DFT results

Compound; Space group; Case; Functional; Remark; Result
Al5PAs4; R3m; -; rev-vdW-DF2; -; CBM effective mass 0.33 m_0
CaBi2O4; Imma, no. 74; Ge substitutional on Bi (4-fold site), 1 in 8; vdW-DF; -; "calculated maximum bandgap in the neighbourhood of the Fermi energy 1.874 eV; calculated HOMO-LUMO gap 0.000 eV"
In2SbBi(11-20) surface; R3m, no. 160; 9.5 Å film; PW91; doubtful: it includes the strain energy of another functional's geometry; surface energy σ 0.33 J/m^2
Cd2ZnSe3(100) surface; I-4m2, no. 119; 4.3 Å film; PBE+D3(BJ); -; IP 5.77 eV